## NbTi3Si2Ge2 (space group Pmmm), -1% uniaxial strain along [001]
PET-OMAD-S (machine-learned potential) results
strain energy: 0.567 meV/atom
σ_uniaxial (tensile > 0): -1.130 GPa

## Co3Fe (space group #65), biaxial ε_∥ = -2.4%, (001) plane
DFT-LDA results
remark: doubtful
strain energy: -2.603 meV/atom
average of the two in-plane principal stresses (tension taken as positive): -10.27 GPa